First-principles data

A Ga(Al)-C(Al) pair in α-aluminum oxide (charge +2, C1 symmetry, atom: the defect's C, with 3 O as neighbours) was studied in r2SCAN meta-GGA (remark: a nearby empty level may soften the modes too much), where its single-atom (Einstein) wavenumber (stiffest axis, with all other atoms held) equals 1245 cm-1, its single-atom (Einstein) wavenumber (middle axis, with all other atoms held) equals 1216 cm-1 and its single-atom (Einstein) wavenumber (softest axis, with all other atoms held) equals 726 cm-1. Within PBEsol on rescaled r2SCAN geometries, a freestanding 1.1-nm-thick (001)-oriented thin film of orthorhombic zirconium disilicide (Cmcm) (6-atomic-layer film with current flowing along [1-10] at 300 K) (remark: not checked against measurements) is found to have a ballistic conductance per width (Fermi level shifted by -0.2 eV) of 5.24 G₀/nm, a ballistic conductance per width (Fermi level shifted by -0.1 eV) of 4.50 G₀/nm, a ballistic conductance per width (Fermi level shifted by +0.1 eV) of 3.94 G₀/nm and a ballistic conductance per width (Fermi level shifted by +0.2 eV) of 3.43 G₀/nm.